antiperovskite Er3TlC(210) surface (Pm-3m)
functional: DFT-PBEsol
work function Φ: 3.13 eV

Ni6Zn5Al (P2/m), (001) surface, no spin
functional: DFT-r2SCAN
work function Φ: 4.85 eV

Ba3Au4Sn4(114) surface (Immm)
functional: DFT-PBEsol
work function Φ: 3.51 eV

Mn7Ni9 (I4/mmm), (111) surface
functional: DFT-r2SCAN
work function Φ: 4.76 eV

Ti3ZnO (Cmcm), (011) surface
functional: DFT-r2SCAN
work function Φ: 3.76 eV

Cu2ZrTe3(100) surface (C2/m)
functional: DFT-PBEsol
work function Φ: 4.47 eV

Mn3Al2B2(061) surface (Cmmm)
functional: DFT-r2SCAN
work function Φ: 4.59 eV

Ba6Sr2Ni (Fm-3m), (111) surface
functional: DFT-r2SCAN
work function Φ: 2.40 eV

Pr12MgNi6(110) surface (Im-3), no spin
functional: DFT-r2SCAN
work function Φ: 3.11 eV

Sb10Te3 (R-3m), (0001) surface
functional: r2SCAN+D4
work function Φ: 4.24 eV

KBa4O5(310) surface (I4/m)
functional: r2SCAN+rVV10
work function Φ: 3.56 eV

Y3Cu2Al7 (R-3m), (10-11) surface
functional: DFT-r2SCAN
work function Φ: 3.28 eV